Calculations on an O-on-N substitution (next to 3 Nb and 3 Ti) in CN$_{3}$Nb$_{2}$Ti$_{2}$ (C2/m) (doped with 8.33% oxygen) with r2SCAN+SOC yield a density of states within about 0.4 eV of the Fermi level of 0.327 states/eV per atom.
Calculations on a neutral C vacancy defect (site 1 of 2) in C$_{2}$HfN$_{2}$Ti$_{7}$ (Pmm2) (supercell of 36 atoms) with hybrid DFT (HSE06) yield a density of states within about 0.4 eV of the Fermi level of 0.409 states/eV per atom.
With MVS, we obtain for Ta substituting for Ti in TiMo3 (Fm-3m) (1 in 8) a density of states within about 0.4 eV of the Fermi level of 0.769 states/eV per atom.
With GFN1-xTB (tight binding), we obtain for Re substituting for Nb in 2H-NbS2 (P63/mmc) (25% Re) (remark: doubtful: it relaxed to a cell whose proportions differ from the given one's by over 8%) a density of states within about 0.4 eV of the Fermi level of 0.904 states/eV per atom.
With DFT (PBEsol), we obtain for AuCu$_{4}$Zr (F$\bar{4}$3m) (remark: doubtful: the average over energy may be far from the value at the Fermi level itself, and can even change the other way) a density of states within about 0.4 eV of the Fermi level of 0.447 states/eV per atom.
Calculations on a Pt-on-Cu substitution (9-fold site) in Cu$_{4}$Ge$_{2}$Zr$_{3}$ (P31m) (1 of 12 replaced) with AM05 yield a density of states within about 0.4 eV of the Fermi level of 0.424 states/eV per atom.
With DFT (PBEsol), we obtain for a neutral Hf vacancy defect in Cr$_{3}$Hf$_{2}$Mn (R$\bar{3}$m) (supercell of 24 atoms) a density of states within about 0.4 eV of the Fermi level of 0.981 states/eV per atom.
Calculations on Pb$_{6}$Se$_{5}$ (C2/m) with DFT (PBEsol) yield a density of states within about 0.4 eV of the Fermi level of 0.229 states/eV per atom.